DFT (PBE) gives rock-salt ScS (space group Fm-3m) (no spin) a G of 53 GPa and a tensile modulus of 134 GPa.

r²SCAN+rVV10 predicts that GaTeCl (space group Pnnm, No. 58) has a G of 15 GPa and a tensile modulus of 38 GPa.

DFT (r2SCAN) predicts that YHfCo₆B₄ (space group P6/mmm, No. 191) (spin polarization neglected) has a G of 151 GPa and a tensile modulus of 376 GPa.

DFT (PBE) gives Ir3Zn (space group Pm-3m) a G of 88 GPa and a tensile modulus of 238 GPa.

r²SCAN+rVV10 gives PtSi2As2 (space group C2) a G of 82 GPa and a tensile modulus of 202 GPa.

r²SCAN+rVV10 predicts that Li₂C₂O₄ (space group P2₁/c, No. 14) has a G of 33.6 GPa and a tensile modulus of 84.1 GPa.

r²SCAN+rVV10 predicts that K₁₁Cd₂Sb₅ (space group P1̄, No. 2) has a G of 10 GPa and a tensile modulus of 26 GPa.

DFT (PBE) gives Gd₂Pt₁₁ (space group P6/mmm, No. 191) a G of 69 GPa and a tensile modulus of 185 GPa.

DFT (r2SCAN) predicts that V₇O₃ (space group C2/m, No. 12) (spin polarization neglected) has a G of 100 GPa and a tensile modulus of 264 GPa.

DFT (r2SCAN) gives PaAl₃ (space group Pm3̄m, No. 221) a G of 67 GPa and a tensile modulus of 165 GPa.

DFT (r2SCAN) gives NaSbF₆ (space group R3̄, No. 148) a G of 9 GPa and a tensile modulus of 21 GPa.

r²SCAN+U predicts that CoGaAl₂O₆ (space group R3, No. 146) has a G of 145 GPa and a tensile modulus of 365 GPa.

DFT (PBE) predicts that EuIr₄B₄ (space group P4₂/n, No. 86) has a G of 76 GPa and a tensile modulus of 206 GPa.

r²SCAN+U predicts that 2H delafossite AgCoO₂ has a G of 60 GPa and a tensile modulus of 162 GPa.

DFT (r2SCAN) predicts that TiCrGe (space group P6̄2m, No. 189) (spin polarization neglected) has a G of 59 GPa and a tensile modulus of 158 GPa.

r²SCAN+rVV10 gives RbKPtC₂ (space group P3̄m1, No. 164) a G of 19 GPa and a tensile modulus of 49 GPa.